[r²SCAN] Sr2Au (Pnnm): bulk modulus B0 = 23 GPa